## Cd5S2Se2Te (R3m)
r2SCAN50 results
calculated direct gap Eg,dir: 3.001 eV

## AlB2P3 (P3m1), 12 GPa
PBE0-1/3 results
remark: doubtful: the step to a band edge, which was taken from another method's bands, may not hold here
calculated direct gap Eg,dir: 3.227 eV

## ScAl2N3 (I-4m2)
DD-RSH-CAM results
calculated direct gap Eg,dir: 4.291 eV

## Y2ScAlO6 (R-3), on the lattice of La2ScAlO6
PBEsol results
calculated direct gap Eg,dir: 4.329 eV